First-principles data

With DFT-PBEsol, we obtain for the (10$\bar{1}$1) surface of ζ-V$_4$C$_3$ (t$_{film}$ = 5.0 Å) a work function φ of 4.77 eV.